LaLuO3 in P3m1, +1.5% biaxial strain in the (0001) plane, other dimensions held / PBE+D3(BJ) / energy difference ΔE with respect to the unstrained lattice: 7.006 meV/atom / mean in-plane normal stress in the tension-positive convention: 4.847 GPa